First-principles data

When the (11-20) surface of TaSi3C2Ge2 in P3m1, #156 (6.7 Å thick film) is calculated with r²SCAN (remark: doubtful: it includes the strain energy of another functional's geometry), the γ_surf is 0.79 J m⁻².
When the (010) surface of Mg2SnO4 in Pbam, #55 (4.9 Å thick film) is calculated with rigid-ion Morse (force field), the γ_surf is 1.25 J m⁻².
When the (010) surface of Sc3InN4 in C2/m (6.4 Å film) is calculated with PET-OMAD-S+D3(BJ) (machine-learned potential), the γ_surf is 3.01 J m⁻².
When the (11-20) surface of CdAg in P-6m2, #187 (7.5 Å thick film) is calculated with PBE+D3 (remark: doubtful: it includes the strain energy of another functional's geometry), the γ_surf is 1.22 J m⁻².